{"formula": "WPt12In3", "sg": "P4/mmm", "xc": "r²SCAN", "magnetization M [μ_B/atom]": 0.01}
{"formula": "MnNbVO6", "sg": "Pca21", "xc": "HSE06", "size of the largest magnetic moment inside any manganese atomic sphere [μB]": 4.15, "size of the largest magnetic moment inside any vanadium atomic sphere [μB]": 0.16}